{"formula": "RbLiBr2", "sg": "P4/nmm", "case": "Se_Br defect (6-fold site), 1 in 16", "xc": "hybrid DFT (HSE06)", "total magnetization of the cell [μB]": 1, "largest on-site spin moment [μB]": 0.603}
{"formula": "SrB2MnO6", "sg": "R-3", "case": "neutral Mn-on-Sr antisite, 40-atom cell", "xc": "hybrid DFT (HSE06)", "calculated maximum gap around the Fermi energy [eV]": 3.217, "calculated energy of the lowest unoccupied state relative to the highest occupied state [eV]": 3.217, "total magnetization of the cell [μB]": 17, "largest on-site spin moment [μB]": 4.662}
{"formula": "IrCo2Ni", "sg": "P4/mmm", "xc": "r²SCAN+rVV10", "electronic density of states near the Fermi level (within about 0.4 eV) [states/eV per atom]": 0.838, "DOS spin polarization near E_F [%]": -41.77, "largest on-site spin moment [μB]": 2.116}
{"formula": "Cr4TiSe8", "sg": "P-3m1", "case": "Te_Se defect (4-fold site), 1 in 16", "xc": "rMS-RPBEl", "remark": "doubtful: it includes the strain energy of another functional's geometry", "substitution energy E_sub [eV]": 0.47}
{"formula": "Ag4Au4Al", "sg": "Cm", "xc": "DFT (r2SCAN)", "volume per atom [Å³ per atom]": 17.1}
{"formula": "SrH4N2(001) surface", "sg": "I4_1/amd", "case": "13.6 Å film", "xc": "PBEsol+D3(BJ)", "VBM depth below vacuum [eV]": 3.96}
{"formula": "YRh3B2", "sg": "P6/mmm", "case": "Al_B defect, 1 in 12", "xc": "SOGGA", "electronic density of states near the Fermi level (within about 0.4 eV) [states/eV per atom]": 0.381}
{"formula": "Sc3Co2Al4", "sg": "P-6", "case": "neutral Co-on-Al antisite (11-fold site), 27-atom cell", "xc": "DFT (PBEsol)", "mean radial displacement of the defect's first coordination shell (positive outward) [angstrom]": -0.084, "displacement d_max of the most displaced host atom [angstrom]": 0.108}
{"formula": "Sr3LaPd4As4", "sg": "C2/m", "xc": "vdW-DF", "calculated E_gap [eV]": 0.00}
{"formula": "Ga5Al3As6Sb2", "sg": "Pm", "case": "Sn substituting for Sb (next to 1 Al and 3 Ga), 1 in 4", "xc": "DFT (PBEsol)", "calculated energy of the lowest unoccupied state relative to the highest occupied state [eV]": 0.000}
{"formula": "BaB6", "sg": "Pm-3m", "case": "V_Ba⁰ defect, 56-atom cell, Ba-rich", "xc": "hybrid DFT (HSE06)", "remark": "doubtful: it includes the strain energy of another functional's geometry", "E_form [eV]": 6.54}
{"formula": "Pd4Bi3", "sg": "I4/mmm", "xc": "hybrid DFT (HSE06)", "remark": "doubtful: it includes the strain energy of another functional's geometry", "E_f [eV/atom]": -0.41}
{"formula": "MgYAu4Zn2", "case": "thin film exposing the (11-20) face, about 9 Å thick, with Cu for the outermost Au", "xc": "DFT (PBEsol)", "nearest-neighbor distance averaged over all atoms [angstrom]": 2.581, "thickness t measured between outermost atomic centres [angstrom]": 7.425, "distance from a substituted site to the nearest host atom in the film [angstrom]": 2.433}
{"formula": "Mg19CdAu12", "sg": "P312", "xc": "hybrid DFT (HSE06)", "remark": "doubtful", "electronic density of states near the Fermi level (within about 0.4 eV) [states/eV per atom]": 0.287}
{"formula": "Hf3ZrTi2Ag6", "sg": "Cmm2", "xc": "PET-OMat-S (machine-learned potential)", "E_f [eV/atom]": -0.10}
{"formula": "YTi2Ru3", "sg": "P4/mmm", "xc": "DFT (PBEsol)", "volume per atom [Å³ per atom]": 15.6}